DFT results

## TiNbMnRh (P4mm)
DFT-r2SCAN results
Néel temperature: 1200 K
T_MF: 1580 K
θ_CW: 1420 K
spin-wave bandwidth: 470 meV
maximum magnon velocity: 39 km s⁻¹
lowest magnon velocity: 22 km s⁻¹